Calculated properties

With scalar-relativistic LDA, we obtain for an isolated pair of neutral Hf and Re atoms (lowest electronic state found, spin-unrestricted) (remark: unlike r2SCAN's) a net number of unpaired spins (0.45 Å apart) of 3 and a net number of unpaired spins (0.5 Å apart) of 3. With scalar-relativistic r2SCAN, we obtain for an isolated neutral H–Ca atom pair (lowest electronic state found, spin-unrestricted) a net number of unpaired spins (0.125 Å apart) of 3, a net number of unpaired spins (0.15 Å apart) of 1, a net number of unpaired spins (0.2 Å apart) of 1, a net number of unpaired spins (0.25 Å apart) of 1, a net number of unpaired spins (0.3 Å apart) of 1 and a net number of unpaired spins (0.35 Å apart) of 1. With scalar-relativistic r2SCAN, we obtain for an isolated neutral Na–Cd atom pair (lowest electronic state found, spin-unrestricted) a net number of unpaired spins (0.5 Å apart) of 1, a net number of unpaired spins (0.6 Å apart) of 1, a net number of unpaired spins (0.7 Å apart) of 1, a net number of unpaired spins (0.8 Å apart) of 3, a net number of unpaired spins (0.9 Å apart) of 3 and a net number of unpaired spins (1 Å apart) of 3. Calculations on a neutral Ar atom interacting with a second neutral Ar atom in vacuum (lowest electronic state found, spin-unrestricted) with scalar-relativistic r2SCAN yield a net number of unpaired spins (2 Å apart) of 0.00, a net number of unpaired spins (2.2 Å apart) of 0.00, a net number of unpaired spins (2.4 Å apart) of 0.00, a net number of unpaired spins (2.6 Å apart) of 0.00, a net number of unpaired spins (2.8 Å apart) of 0.00 and a net number of unpaired spins (3 Å apart) of 0.00. Calculations on an isolated neutral Fe–Ni atom pair (lowest electronic state found, spin-unrestricted) with scalar-relativistic ωB97M-V (remark: unlike r2SCAN's) yield a net number of unpaired spins (2 Å apart) of 6. With scalar-relativistic r2SCAN, we obtain for an isolated neutral S–Xe atom pair (lowest electronic state found, spin-unrestricted) (remark: spin-contaminated, so the true ground state's may differ) a net number of unpaired spins (0.3 Å apart) of 2. Calculations on an isolated neutral Se–Ag atom pair (lowest electronic state found, spin-unrestricted) with scalar-relativistic LDA (remark: unlike r2SCAN's) yield a net number of unpaired spins (0.35 Å apart) of 3. With scalar-relativistic r2SCAN, we obtain for an isolated neutral Ga–Sr atom pair (lowest electronic state found, spin-unrestricted) a net number of unpaired spins (1.2 Å apart) of 1, a net number of unpaired spins (1.3 Å apart) of 1, a net number of unpaired spins (1.4 Å apart) of 1, a net number of unpaired spins (1.5 Å apart) of 1, a net number of unpaired spins (1.6 Å apart) of 1 and a net number of unpaired spins (1.8 Å apart) of 3. Calculations on an isolated neutral S–Ti atom pair (lowest electronic state found, spin-unrestricted) with scalar-relativistic MP2 (remark: unlike r2SCAN's) yield a net number of unpaired spins (1.6 Å apart) of 0.00 and a net number of unpaired spins (1.8 Å apart) of 0.00. With scalar-relativistic ωB97M-V, we obtain for an isolated neutral V–Hg atom pair (lowest electronic state found, spin-unrestricted) (remark: unlike r2SCAN's) a net number of unpaired spins (0.6 Å apart) of 1 and a net number of unpaired spins (1.2 Å apart) of 3. Calculations on an isolated pair of neutral N and Zr atoms (lowest electronic state found, spin-unrestricted) with scalar-relativistic ωB97M-V (remark: unlike r2SCAN's) yield a net number of unpaired spins (0.8 Å apart) of 1. Calculations on an isolated pair of neutral Xe and Cs atoms (lowest electronic state found, spin-unrestricted) with scalar-relativistic Hartree-Fock (remark: unlike r2SCAN's) yield a net number of unpaired spins (0.8 Å apart) of 7 and a net number of unpaired spins (1.2 Å apart) of 3.